DFT results

## gas-phase ion-pair formation e⁻ + Zr(OEt)4 → Zr(OEt)3⁺ + OEt⁻ + e⁻
B2GP-PLYP-D3(BJ)//ωB97X-D3(BJ) results
remark: not checked against measurements
thermochemical threshold energy at 0 K: 8.99 eV

## gas-phase DEA reaction CoCl3 + e⁻ → CoCl2⁻ + Cl
PBE0-D3(BJ)//ωB97X-D3(BJ) results
remark: not checked against measurements
thermochemical threshold energy at 0 K: -0.48 eV

## gas-phase ion-pair formation e⁻ + H2 → H⁺ + H⁻ + e⁻, parent molecule: hydrogen
ωB97M-V//ωB97X-D3(BJ) results
remark: not checked against measurements
thermochemical threshold energy at 0 K: 17.10 eV

## electron-impact ion-pair formation from gas-phase Pd(CO) giving CO⁺ + Pd⁻
B2GP-PLYP-D3(BJ)//ωB97X-D3(BJ) results
remark: not checked against measurements
thermochemical threshold energy at 0 K: 15.55 eV